Calculated properties

We ran DFT (PBEsol) on In₄BAs₂PSb₂ in Cm, #8 (-0.8% biaxial strain in the (001) plane) (remark: without LO-TO splitting) and found that its highest Γ-point phonon frequency is 577 cm-1.